Relaxed structures from a DFT study of interstitial H in amorphous In-Sn oxide (In:Sn = 9:1)

They can include metastable forms and reference structures, such as a clean host or a free molecule. Learned potentials proposed many of the starting structures, and made any amorphous part.

A periodic cell (HIn54O93Sn6, charge -1), relaxed in r2SCAN:
154
Lattice="12.5936 0 0 0 12.5936 0 0 0 12.5936" pbc="T T T"
O 5.283 2.194 0.049
In 7.426 11.912 0.13
In 10.178 2.67 0.216
In 4.896 9.114 0.245
O 1.713 3.309 0.269
O 0.553 7.12 0.301
O 9.33 11.144 0.396
O 11.374 1.076 0.646
In 0.578 5.066 0.934
H 6.662 5.433 0.899
In 9.93 5.543 0.998
O 3.301 7.983 1.039
In 0.074 8.999 1.02
In 2.7 11.925 1.01
In 7.814 8.136 1.404
O 1.197 0.741 1.527
O 10.162 8.658 1.462
In 3.946 6.019 1.819
O 1.669 10.215 1.788
O 7.309 2.744 1.876
O 5.87 7.679 2.041
O 4.722 10.42 2.028
O 11.719 10.883 1.958
O 6.673 12.477 2.03
In 5.438 1.656 2.108
O 9.912 3.607 2.09
O 4.023 3.437 2.22
O 11.629 5.879 2.259
Sn 9.745 10.55 2.341
In 2.143 2.484 2.368
O 8.763 6.498 2.442
O 7.777 9.98 2.411
O 3.628 0.566 2.492
O 0.13 3.039 2.548
In 7.224 4.87 2.476
O 1.992 5.385 2.465
In 11.911 1.004 2.722
In 3.25 9.217 2.848
O 0.14 8.348 3.22
O 9.837 12.421 3.227
In 10.651 7.596 3.303
Sn 6.183 10.937 3.323
O 5.381 5.426 3.429
In 8.663 2.356 3.468
O 3.524 7.324 3.624
In 0.406 10.517 3.649
In 11.434 4.272 3.671
In 1.331 6.664 3.95
O 0.516 0.006 4.157
O 5.808 2.209 4.193
Sn 5.58 7.386 4.154
O 9.991 9.496 4.172
O 10.71 2.334 4.269
In 4.428 3.725 4.315
O 8.056 4.228 4.258
O 2.467 10.461 4.351
In 3.048 0.041 4.458
O 2.644 2.257 4.5
O 5.435 9.377 4.49
O 7.538 7.36 4.737
O 5.112 12.063 4.737
O 10.733 6.127 4.773
O 0.484 4.831 5.001
O 7.506 10.961 5.001
In 9.352 11.902 5.236
O 8.458 1.357 5.407
In 8.807 5.732 5.474
O 1.757 7.581 5.748
In 8.292 9.054 5.747
In 6.365 1.048 5.774
O 0.025 10.305 5.794
O 4.961 6.808 5.957
In 1.677 3.325 6.056
O 3.712 4.314 6.143
O 10.794 0.224 6.319
Sn 10.374 2.198 6.283
In 2.074 9.646 6.293
In 0.221 12.515 6.289
In 5.563 10.461 6.438
O 2.341 12.267 6.406
O 10.166 4.189 6.46
O 12.47 2.239 6.702
In 11.991 5.328 6.834
In 3.077 6.361 6.79
O 9.608 7.753 6.792
In 11.349 9.062 6.899
O 9.618 10.45 6.851
O 3.905 9.613 7.197
O 7.798 5.79 7.279
O 6.09 12.272 7.262
O 6.852 8.986 7.388
O 6.231 2.456 7.453
O 1.542 5.055 7.469
O 12.05 7.214 7.604
In 6.036 7.008 7.682
O 2.54 2.446 7.774
In 4.382 3.326 8.086
O 1.44 9.266 8.241
In 2.557 0.472 8.338
O 9.979 1.949 8.269
In 7.492 4 8.373
O 0.415 0.017 8.451
O 5.606 4.976 8.559
O 3.962 7.096 8.579
In 9.111 7.157 8.695
O 12 4.234 8.79
In 12.032 1.916 8.915
O 11.552 9.801 8.941
In 9.787 10.969 8.894
In 6.396 0.678 9.037
O 8.232 12.327 9.233
In 3.416 9.188 9.261
O 4.375 1.016 9.375
In 1.489 4.269 9.438
In 0.285 7.755 9.428
O 8.911 5.151 9.572
O 2.721 11.417 9.595
O 7.069 7.27 9.68
O 5.144 10.409 9.723
In 0.666 10.809 9.843
O 7.529 2.434 9.865
O 8.906 9.273 9.898
O 3.51 3.983 10.023
Sn 9.235 1.264 10.101
In 6.806 9.338 10.121
O 0.98 2.349 10.208
O 10.813 7.03 10.16
In 4.571 5.859 10.317
O 1.377 6.158 10.3
O 10.636 12.372 10.29
In 10.813 4.772 10.374
O 10.652 2.585 10.716
O 1.617 8.941 10.699
Sn 4.208 12.108 10.844
O 4.395 7.898 11.054
In 7.671 5.822 11.193
O 6.172 12.49 11.185
O 6.049 4.641 11.275
In 10.103 8.55 11.521
O 0.579 11.99 11.596
In 2.354 7.322 11.844
O 11.712 9.704 11.854
O 3.074 0.835 11.983
O 8.551 1.262 12.103
In 0.956 1.413 12.074
In 7.09 2.881 12.072
In 3.675 3.307 12.075
O 8.747 4.251 12.237
O 3.732 10.752 12.21
O 8.799 7.122 12.329
O 6.898 9.536 12.293
In 11.22 11.77 12.287
O 11.433 4.623 12.365
O 3.575 5.469 12.395

A periodic cell (HIn54O93Sn6, charge -1), relaxed in HSE06:
154
Lattice="12.5936 0 0 0 12.5936 0 0 0 12.5936" pbc="T T T"
O 5.306 2.235 0.03
In 10.215 2.691 0.222
In 4.885 9.092 0.233
In 7.517 12.175 0.199
O 1.739 3.313 0.251
O 0.561 7.131 0.329
O 9.287 11.173 0.453
O 11.223 1.021 0.764
In 0.588 5.072 0.946
H 6.627 5.369 0.884
In 9.936 5.539 1.012
O 3.296 8.012 1.032
In 2.693 11.899 1.009
In 0.026 8.988 1.063
In 7.803 8.108 1.393
O 1.172 0.741 1.457
O 10.138 8.646 1.519
In 3.947 6.096 1.83
O 1.653 10.211 1.793
O 7.299 2.734 1.906
O 4.748 10.393 2.025
O 11.695 10.835 2.002
In 5.416 1.662 2.111
O 9.917 3.616 2.091
O 5.869 7.616 2.089
O 6.654 12.499 2.066
O 3.994 3.374 2.191
In 2.123 2.436 2.349
O 11.634 5.871 2.259
O 8.722 6.47 2.419
O 7.756 9.949 2.421
Sn 9.719 10.521 2.38
O 3.603 0.536 2.489
In 7.183 4.875 2.483
O 2.004 5.41 2.462
O 0.135 3.031 2.553
In 11.897 1.004 2.737
In 3.252 9.241 2.842
O 0.132 8.335 3.246
In 10.638 7.584 3.319
Sn 6.191 10.918 3.324
O 9.812 12.357 3.281
O 5.328 5.406 3.426
In 8.665 2.396 3.48
O 3.516 7.361 3.621
In 11.453 4.275 3.671
In 0.402 10.515 3.659
In 1.339 6.671 3.949
O 0.491 0 4.144
O 5.745 2.199 4.207
Sn 5.578 7.382 4.157
O 9.962 9.444 4.202
O 10.7 2.348 4.268
In 4.379 3.714 4.281
O 8.013 4.231 4.262
O 2.458 10.46 4.352
In 3.076 0.033 4.46
O 2.622 2.255 4.481
O 5.444 9.369 4.49
O 10.694 6.099 4.745
O 5.127 12.056 4.718
O 7.526 7.334 4.762
O 0.487 4.839 5.018
O 7.506 10.948 5.008
In 9.323 11.924 5.274
O 8.451 1.382 5.415
In 8.793 5.708 5.467
O 1.789 7.558 5.746
In 8.303 9.044 5.729
In 6.359 1.073 5.775
O 0.035 10.299 5.803
O 4.957 6.793 5.942
In 1.689 3.307 6.063
O 3.696 4.311 6.115
O 10.811 0.247 6.29
Sn 10.4 2.209 6.281
In 2.083 9.611 6.278
In 0.228 12.504 6.283
In 5.582 10.468 6.419
O 2.335 12.291 6.378
O 10.199 4.189 6.457
O 12.49 2.252 6.696
In 12.014 5.321 6.849
In 3.087 6.338 6.782
O 9.616 7.773 6.806
In 11.335 9.086 6.91
O 9.619 10.47 6.867
O 3.899 9.694 7.194
O 6.06 12.296 7.244
O 7.806 5.773 7.279
O 6.848 8.978 7.334
O 6.209 2.471 7.475
O 1.569 5.022 7.489
In 6.048 7.023 7.644
O 12.079 7.228 7.557
O 2.605 2.389 7.741
In 4.367 3.366 8.058
O 1.459 9.255 8.225
In 2.619 0.42 8.313
O 10.058 1.956 8.272
O 0.452 0.033 8.441
In 7.448 4.025 8.405
O 5.581 5.002 8.532
O 3.979 7.117 8.533
In 9.11 7.119 8.664
O 12.019 4.263 8.811
In 12.09 1.94 8.884
O 11.552 9.83 8.941
In 9.765 10.983 8.908
In 6.403 0.694 9.022
O 8.258 12.422 9.132
In 3.415 9.186 9.236
O 4.402 0.929 9.412
In 0.3 7.761 9.381
In 1.501 4.308 9.475
O 8.915 5.145 9.576
O 7.102 7.267 9.64
O 2.733 11.393 9.605
O 5.16 10.353 9.757
In 0.673 10.819 9.835
O 7.54 2.457 9.861
O 8.893 9.316 9.921
O 3.523 4.009 10.041
Sn 9.254 1.303 10.074
O 10.814 7.033 10.096
O 0.997 2.388 10.194
In 6.815 9.297 10.17
In 4.559 5.892 10.289
O 1.39 6.194 10.292
O 10.552 12.351 10.344
In 10.809 4.765 10.38
O 10.669 2.587 10.731
O 1.548 8.957 10.684
Sn 4.253 12.042 10.854
O 4.298 7.892 11.013
O 6.076 4.718 11.237
In 7.709 5.872 11.194
O 6.228 12.387 11.212
In 10.125 8.534 11.458
O 0.51 12.033 11.547
In 2.322 7.371 11.842
O 11.66 9.715 11.921
O 3.122 0.743 12.001
In 1.084 1.394 12.004
O 8.547 1.348 12.084
In 7.095 2.967 12.066
In 3.723 3.42 12.148
O 8.761 4.268 12.234
O 3.731 10.713 12.219
O 8.902 7.091 12.325
O 6.868 9.163 12.287
In 11.19 11.781 12.318
O 11.446 4.636 12.364
O 3.598 5.519 12.423

A periodic cell (HIn54O93Sn6, charge -1), relaxed in r2SCAN:
154
Lattice="12.5936 0 0 0 12.5936 0 0 0 12.5936" pbc="T T T"
O 8.335 4.361 0.142
O 12.531 7.287 0.095
In 7.27 11.984 0.13
In 10.065 2.798 0.24
In 4.752 9.023 0.28
O 5.247 2.541 0.394
O 1.743 3.094 0.437
O 9.196 11.41 0.489
O 11.426 1.177 0.57
In 10.623 6.371 0.745
O 3.14 7.848 1.013
In 7.78 8.252 1.037
In 12.315 9.167 1.091
In 0.418 4.522 1.223
In 2.754 11.694 1.283
O 1.225 0.538 1.646
O 9.954 8.774 1.589
In 3.713 5.765 1.783
O 5.913 7.789 1.814
O 1.516 9.992 1.891
O 8.918 6.501 2.004
O 11.546 11.071 2.001
O 6.46 12.409 2.036
O 7.347 2.582 2.198
O 9.956 3.267 2.196
O 4.408 10.298 2.151
In 5.455 1.709 2.324
In 7.996 4.62 2.31
O 1.692 5.723 2.333
O 11.652 5.675 2.429
O 7.657 9.959 2.38
Sn 9.561 10.706 2.36
In 2.213 2.315 2.542
O 3.658 0.615 2.562
O 3.858 3.714 2.602
In 11.902 0.962 2.69
O 0.162 2.983 2.7
In 3.078 8.849 3.041
O 6.166 5.364 3.165
O 12.254 8.411 3.203
Sn 6.052 10.837 3.288
O 9.589 12.547 3.308
In 8.807 1.996 3.541
O 3.933 6.952 3.5
In 10.069 7.76 3.487
In 0.241 10.449 3.714
In 11.075 4.199 3.859
In 0.537 6.59 3.895
Sn 5.934 7.303 3.853
O 0.216 12.472 4.216
O 8.781 4.257 4.264
O 9.894 9.807 4.251
O 2.412 10.483 4.285
O 5.62 2.295 4.405
In 4.913 4.216 4.374
O 5.491 9.207 4.433
O 10.808 2.178 4.452
O 7.941 7.407 4.548
O 2.336 1.915 4.607
In 3.084 12.551 4.556
O 5.127 12.035 4.749
O 10.796 6.337 4.801
O 7.459 10.899 5.042
O 0.313 4.751 5.106
O 1.964 7.753 5.099
In 9.325 11.829 5.342
O 8.448 1.374 5.576
O 5.302 6.442 5.67
In 8.929 5.727 5.752
In 6.369 1.222 5.924
O 3.544 4.297 5.923
In 8.3 9.036 5.873
O 12.584 10.251 5.89
In 1.537 3.227 5.951
In 3.171 6.395 6.167
In 2.084 9.758 6.24
In 5.689 10.569 6.344
In 0.119 12.49 6.316
Sn 10.348 2.17 6.422
O 2.252 12.177 6.463
O 10.675 0.149 6.554
O 10.302 4.221 6.565
O 12.428 2.115 6.825
O 9.606 7.651 6.918
In 12.026 5.351 7.039
In 11.329 8.991 7.026
O 9.594 10.371 6.959
O 3.966 9.878 7.055
O 12.546 7.335 7.168
O 6.749 8.946 7.295
O 6.243 12.339 7.293
O 1.647 5.28 7.543
O 7.718 5.757 7.459
O 6.092 2.61 7.569
In 5.899 7.041 7.613
O 2.388 2.507 7.777
In 4.23 3.432 7.909
O 3.64 7.324 8.079
O 1.634 9.351 8.226
In 2.486 0.454 8.354
O 9.927 1.982 8.38
O 5.208 5.2 8.47
O 0.414 12.5 8.496
In 1.437 7.277 8.662
O 12.108 4.071 8.835
In 7.116 4.254 8.88
In 8.915 7.162 8.87
O 11.516 9.788 9.023
In 9.727 10.969 8.974
In 6.293 0.653 9.123
In 11.962 1.715 9.059
In 3.662 9.363 9.072
O 4.252 0.928 9.366
In 1.543 4.023 9.391
O 11.012 6.654 9.394
O 8.123 12.241 9.514
O 6.787 7.342 9.656
O 8.868 9.195 9.714
O 5.256 10.576 9.744
O 2.715 11.336 9.654
In 0.694 10.723 9.829
O 7.406 2.394 9.891
O 3.552 3.767 9.999
O 8.719 5.263 9.975
In 6.872 9.399 10.142
Sn 9.125 1.296 10.157
O 10.656 12.522 10.224
O 0.942 2.184 10.322
In 10.743 4.73 10.262
O 1.848 5.972 10.273
In 4.338 5.822 10.38
O 1.068 8.605 10.548
In 11.574 8.225 10.633
O 10.473 2.685 10.776
O 6.144 4.661 10.923
O 4.029 7.945 10.887
Sn 4.123 12.108 10.92
O 5.988 0.182 11.317
In 7.501 6.136 11.62
O 0.51 11.85 11.606
O 9.769 7.42 11.697
In 2.037 7.308 11.923
O 11.328 9.78 11.947
In 6.955 2.918 11.998
In 3.565 3.074 11.983
H 9.652 8.335 12.013
O 3.095 0.86 12.058
O 8.462 1.369 12.146
In 0.943 1.217 12.201
O 6.719 9.759 12.26
O 3.64 10.714 12.256
In 11.091 11.832 12.253
O 11.371 4.647 12.356
O 3.593 5.291 12.366

A periodic cell (HIn54O93Sn6, charge -1), relaxed in HSE06:
154
Lattice="12.5936 0 0 0 12.5936 0 0 0 12.5936" pbc="T T T"
O 12.544 7.308 0.109
In 7.27 11.934 0.14
In 10.031 2.775 0.23
O 8.275 4.285 0.171
In 4.748 9.012 0.29
O 5.282 2.49 0.407
O 1.752 3.095 0.437
O 9.203 11.427 0.502
O 11.423 1.17 0.566
In 10.645 6.354 0.749
O 3.133 7.836 0.982
In 7.776 8.197 1.033
In 12.288 9.166 1.107
In 0.407 4.488 1.234
In 2.743 11.655 1.323
O 1.238 0.521 1.618
O 9.926 8.77 1.601
In 3.655 5.769 1.785
O 5.925 7.768 1.833
O 1.507 9.968 1.895
O 8.933 6.47 1.999
O 11.534 11.05 2.01
O 6.444 12.354 2.015
O 9.957 3.225 2.186
O 4.399 10.25 2.152
In 5.483 1.639 2.332
In 8.001 4.593 2.334
O 1.651 5.733 2.327
O 7.327 2.571 2.355
O 11.645 5.635 2.429
O 7.657 9.946 2.36
Sn 9.554 10.696 2.362
O 3.656 0.597 2.544
In 2.228 2.296 2.524
O 3.823 3.73 2.589
In 11.941 0.956 2.663
O 0.182 2.958 2.693
In 3.058 8.835 3.042
O 6.196 5.336 3.241
O 12.237 8.408 3.194
Sn 6.053 10.785 3.275
O 9.557 12.519 3.327
In 8.868 1.963 3.546
O 3.93 6.958 3.482
In 10.038 7.758 3.49
In 0.224 10.428 3.726
In 11.068 4.197 3.865
In 0.495 6.585 3.893
Sn 5.939 7.281 3.861
O 9.889 9.8 4.243
O 0.149 12.441 4.204
In 4.892 4.164 4.343
O 8.856 4.298 4.266
O 2.396 10.482 4.276
O 5.477 2.209 4.437
O 5.527 9.177 4.428
O 10.836 2.186 4.456
O 2.306 1.88 4.577
O 7.958 7.405 4.558
In 3.136 12.55 4.557
O 5.123 11.955 4.687
O 10.835 6.377 4.797
O 0.324 4.738 5.122
O 1.939 7.75 5.083
O 7.484 10.887 5.056
In 9.339 11.81 5.346
O 8.487 1.431 5.595
O 5.289 6.474 5.675
In 8.965 5.743 5.774
In 1.549 3.196 5.928
O 3.511 4.331 5.87
In 8.296 9.033 5.886
O 0 10.233 5.9
In 6.448 1.42 6.002
In 3.178 6.419 6.118
In 2.101 9.771 6.232
In 5.718 10.63 6.322
In 0.12 12.489 6.299
Sn 10.379 2.183 6.418
O 2.236 12.216 6.427
O 10.686 0.161 6.523
O 10.336 4.23 6.575
O 12.442 2.119 6.832
O 9.603 7.656 6.931
In 11.337 8.974 7.034
O 9.617 10.365 6.96
In 12.077 5.332 7.054
O 3.96 10.067 7.054
O 12.535 7.319 7.25
O 6.222 12.452 7.244
O 6.721 8.975 7.263
O 6.076 2.892 7.444
O 7.714 5.772 7.458
O 1.691 5.296 7.583
In 5.893 7.068 7.603
O 2.42 2.506 7.758
In 4.186 3.547 7.887
O 3.634 7.438 7.969
O 1.66 9.375 8.215
In 2.536 0.441 8.311
O 9.972 1.968 8.372
O 5.144 5.29 8.517
O 0.458 12.513 8.481
In 1.497 7.298 8.655
O 12.121 4.118 8.861
In 7.072 4.269 8.868
In 8.888 7.15 8.877
In 3.702 9.42 9.021
O 11.522 9.799 9.02
In 9.734 10.941 8.977
In 11.981 1.697 9.05
In 6.283 0.435 9.191
O 4.275 0.883 9.364
In 1.542 4.045 9.425
O 10.94 6.667 9.452
O 8.154 12.202 9.513
O 6.782 7.348 9.622
O 8.853 9.188 9.703
O 5.311 10.604 9.723
O 2.727 11.336 9.664
O 7.353 2.313 9.801
In 0.704 10.733 9.802
O 3.534 3.754 10.019
O 8.689 5.243 9.986
Sn 9.111 1.299 10.118
In 6.867 9.355 10.177
O 10.642 12.532 10.211
O 0.881 2.232 10.345
In 10.72 4.73 10.265
O 1.927 6.011 10.29
In 4.321 5.821 10.433
O 1.022 8.611 10.511
In 11.535 8.253 10.628
O 10.408 2.706 10.773
O 6.147 4.616 10.888
O 4.029 7.975 10.868
Sn 4.083 12.124 10.952
O 5.971 0.119 11.351
In 7.485 6.08 11.647
O 0.491 11.877 11.558
O 9.806 7.48 11.777
In 6.931 2.872 11.92
In 2.007 7.396 11.898
O 3.086 0.901 12.029
In 3.597 3.08 12.016
O 11.335 9.797 11.962
O 8.438 1.354 12.102
In 0.951 1.22 12.187
H 9.759 8.369 12.173
In 11.086 11.842 12.233
O 6.704 9.729 12.27
O 3.64 10.73 12.283
O 11.363 4.638 12.359
O 3.696 5.24 12.399

A periodic cell (HIn54O93Sn6, charge -1), relaxed in r2SCAN:
154
Lattice="12.5936 0 0 0 12.5936 0 0 0 12.5936" pbc="T T T"
O 11.613 4.629 0.047
O 2.682 5.282 0.138
In 10.134 2.84 0.331
In 0.199 9.763 0.269
In 4.915 8.845 0.364
O 9.164 11.28 0.399
O 11.364 1.144 0.591
O 2.067 2.714 0.551
O 0.462 7.724 0.655
In 11.312 6.689 0.786
In 0.949 4.462 1.136
O 3.378 7.669 1.247
In 2.973 11.714 1.29
O 7.223 2.863 1.736
In 8.043 7.72 1.826
O 1.591 10.186 1.785
O 6.495 12.358 1.843
O 1.156 0.383 1.948
In 3.876 5.514 1.869
O 5.98 7.885 1.945
O 10.132 8.084 1.865
O 11.543 10.783 1.853
In 5.457 1.628 2.05
In 8.051 4.843 2.073
O 9.756 3.398 2.301
O 4.516 10.29 2.281
Sn 9.582 10.77 2.291
O 12.327 5.714 2.412
O 7.768 9.896 2.368
O 0.141 2.853 2.537
O 3.712 0.487 2.681
In 2.313 2.233 2.659
O 4.227 3.251 2.653
In 11.821 0.921 2.825
O 2.202 4.901 2.922
In 2.934 8.986 2.866
O 9.656 0.132 3.077
O 5.571 5.535 3.09
Sn 6.166 10.92 3.306
In 8.47 2.169 3.583
In 11.424 4.156 3.612
In 0.134 10.383 3.633
O 0.128 8.248 3.728
O 10.152 5.829 3.837
In 10.7 7.839 3.92
In 1.186 6.376 3.964
O 3.556 7.369 3.953
Sn 5.615 7.387 3.978
O 6.24 1.824 4.143
O 9.968 9.917 4.11
O 7.704 7.421 4.244
In 5.435 3.834 4.347
O 7.653 4.13 4.272
O 2.183 10.323 4.378
O 10.728 2.389 4.543
O 12.019 12.201 4.51
O 2.06 1.653 4.649
In 2.969 12.342 4.641
O 5.93 9.322 4.659
O 7.571 11.428 4.824
O 4.977 11.815 4.866
O 0.4 4.626 5.132
In 8.653 5.696 5.206
In 9.697 12.033 5.176
In 8.114 9.241 5.514
O 8.587 1.374 5.605
O 5.34 6.585 5.841
In 6.55 0.667 5.855
O 3.938 4.161 5.862
O 1.624 7.155 5.886
O 9.788 7.742 5.944
In 1.821 3.179 5.994
O 12.418 9.972 5.964
In 1.766 9.245 6.292
Sn 10.323 2.389 6.507
O 10.254 4.616 6.542
In 3.339 6.235 6.522
In 5.26 10.354 6.521
O 2.077 11.887 6.527
O 9.398 10.509 6.713
In 12.539 12.018 6.705
O 10.656 0.344 6.929
O 3.678 9.227 7.041
In 12.33 5.004 7.118
O 7.846 5.76 7.13
O 12.274 2.63 7.178
In 10.989 9.015 7.201
O 6.201 2.351 7.419
O 6.8 9.054 7.361
O 5.677 12.188 7.424
O 2.836 2.186 7.528
O 1.88 4.789 7.563
In 6.16 6.979 7.713
In 4.421 3.431 7.892
O 11.77 6.919 7.894
In 9.669 6.413 7.972
In 2.629 0.305 8.277
O 9.363 2.713 8.266
In 7.587 3.903 8.297
O 4.041 6.918 8.442
O 1.305 8.931 8.416
O 11.552 10.56 8.532
O 5.754 4.916 8.572
In 9.64 11.489 8.594
O 0.544 0.201 8.66
O 9.627 8.304 8.774
O 8.136 0.301 8.868
In 6.152 0.825 9.085
O 12.168 4.351 9.211
In 3.319 8.862 9.188
In 12.159 1.982 9.282
O 2.616 11.176 9.543
O 8.972 5.275 9.63
In 6.856 9.481 9.63
O 4.947 10.177 9.562
O 4.109 0.946 9.696
In 1.637 4.344 9.672
In 0.169 7.615 9.676
O 6.684 7.362 9.764
In 0.56 10.815 9.857
O 10.603 0.31 10.019
O 7.199 2.655 10.038
O 3.67 3.933 10.011
Sn 9.025 1.657 10.055
O 8.596 10.421 10.149
In 4.68 5.886 10.282
O 1.548 6.27 10.352
O 1.219 2.375 10.582
In 10.792 4.882 10.682
O 10.597 2.769 10.772
In 9.756 8.735 10.822
Sn 4.12 11.678 10.816
O 1.185 9.045 11.008
O 6.04 12.321 10.967
O 11.107 6.986 11.064
O 4.025 7.757 11.105
In 7.754 6.105 11.188
In 3.458 2.353 11.464
O 11.202 9.99 11.479
O 6.014 5.125 11.732
O 0.326 11.828 11.742
O 8.505 1.336 12.034
In 10.781 12.038 11.958
O 2.975 0.337 12.086
In 6.922 3.139 12.139
In 2.178 7.278 12.123
O 6.622 9.766 12.051
O 8.431 7.788 12.189
H 7.373 9.151 12.222
O 8.698 4.411 12.322
O 3.752 10.452 12.324
In 0.874 1.098 12.507
In 7.302 11.971 12.514
O 5.186 2.14 12.56

A periodic cell (HIn54O93Sn6, charge -1), relaxed in HSE06:
154
Lattice="12.5936 0 0 0 12.5936 0 0 0 12.5936" pbc="T T T"
O 11.621 4.639 0.038
In 10.126 2.833 0.306
O 2.649 5.346 0.255
In 4.929 8.873 0.348
In 0.203 9.754 0.288
O 11.394 1.147 0.501
O 2.036 2.727 0.484
O 9.139 11.549 0.524
O 0.483 7.72 0.697
In 11.334 6.697 0.773
In 0.949 4.45 1.16
O 3.372 7.772 1.189
In 2.974 11.72 1.234
O 7.222 2.887 1.749
In 8.061 7.71 1.722
O 1.215 0.388 1.779
O 1.588 10.197 1.804
O 6.01 7.902 1.935
O 10.139 8.035 1.887
O 11.56 10.942 1.921
O 6.484 12.351 1.87
In 8.066 4.846 2.046
In 3.786 5.703 1.989
In 5.474 1.637 2.067
O 9.766 3.396 2.274
O 4.532 10.305 2.256
Sn 9.594 10.839 2.324
O 12.311 5.686 2.411
O 7.821 9.899 2.369
O 3.706 0.459 2.646
In 11.878 0.779 2.642
In 2.313 2.197 2.6
O 0.127 2.78 2.558
O 4.2 3.202 2.685
In 2.975 9.026 2.869
O 2.168 4.905 2.993
O 5.554 5.532 3.078
O 9.704 0.158 3.177
Sn 6.188 10.886 3.29
In 8.499 2.213 3.634
In 11.419 4.12 3.591
In 0.148 10.36 3.634
O 3.599 7.322 3.792
O 0.061 8.265 3.823
O 10.215 5.821 3.943
In 10.634 7.853 3.938
In 1.098 6.374 3.983
Sn 5.658 7.379 3.955
O 6.259 1.836 4.148
O 10.039 9.987 4.126
In 5.426 3.831 4.307
O 7.638 4.138 4.281
O 7.706 7.426 4.316
O 2.189 10.306 4.404
O 12.268 12.26 4.405
O 2.13 1.686 4.62
O 10.549 2.535 4.624
O 5.875 9.31 4.617
In 3.009 12.353 4.595
O 7.574 11.32 4.849
O 5.011 11.826 4.833
O 0.379 4.609 5.16
In 8.653 5.676 5.21
In 9.616 12.006 5.231
O 8.541 1.314 5.646
In 8.115 9.219 5.566
In 6.521 0.676 5.846
O 5.292 6.62 5.816
O 1.696 7.202 5.824
In 1.912 3.25 5.91
O 3.963 4.154 5.871
O 9.791 7.802 5.952
O 12.429 10.093 6.181
In 1.755 9.262 6.324
In 3.334 6.221 6.529
In 5.27 10.36 6.469
O 2.167 12.01 6.488
In 0.062 12.22 6.494
Sn 10.268 2.364 6.554
O 10.245 4.671 6.654
O 9.405 10.505 6.8
O 10.695 0.304 6.854
O 3.678 9.294 7.034
In 12.306 4.987 7.137
O 7.817 5.72 7.117
O 12.187 2.57 7.231
O 6.774 9.028 7.323
In 10.955 9.015 7.275
O 6.165 2.324 7.426
O 5.754 12.148 7.403
O 1.859 4.828 7.532
O 2.734 2.26 7.572
In 6.155 6.941 7.669
In 4.405 3.385 7.91
O 11.758 6.964 7.905
In 9.656 6.363 7.974
In 2.599 0.355 8.293
O 9.287 2.687 8.255
In 7.544 3.895 8.313
O 4.052 6.917 8.409
O 5.708 4.888 8.542
O 1.386 8.929 8.454
O 0.491 0.076 8.579
In 9.661 11.455 8.664
O 9.406 8.218 8.759
O 8.167 0.279 8.916
O 11.361 10.138 9.035
In 6.185 0.796 9.064
O 12.184 4.383 9.206
In 3.411 8.856 9.151
In 12.133 1.905 9.266
In 6.92 9.406 9.544
O 2.664 11.203 9.512
O 4.144 0.951 9.639
In 1.632 4.32 9.632
O 8.973 5.237 9.632
O 5.016 10.158 9.587
O 6.628 7.321 9.726
In 0.2 7.597 9.659
In 0.63 10.761 9.777
O 10.599 0.294 10.02
O 7.181 2.64 10.024
O 3.644 3.935 10.039
Sn 9.015 1.67 10.069
O 8.578 10.397 10.176
In 4.702 5.899 10.257
O 1.547 6.236 10.361
O 1.197 2.301 10.491
O 10.615 2.764 10.722
In 10.807 4.877 10.677
In 9.846 8.75 10.737
Sn 4.156 11.685 10.777
O 11.128 6.979 11.034
O 1.083 9.035 11.03
O 6.039 12.365 10.988
O 4.001 7.751 11.069
In 7.777 6.112 11.157
In 3.509 2.368 11.486
O 6.049 5.114 11.659
O 0.293 11.768 11.655
O 2.992 0.351 12.014
O 8.51 1.438 12.028
O 10.967 9.902 11.953
In 10.777 11.991 11.956
In 6.94 3.147 12.138
In 2.165 7.279 12.108
O 8.43 7.809 12.116
O 6.641 9.785 12.104
H 7.397 9.161 12.187
O 8.713 4.417 12.306
O 3.777 10.485 12.295
In 0.893 1.077 12.365
In 7.252 11.931 12.54
O 5.21 2.15 12.582
